layered perovskite O4Sr2Ti, (001) slab, 12.5 Å thick film
functional: WC
remark: doubtful: it includes the strain energy of another functional's geometry
surface energy γ: 0.81 J m-2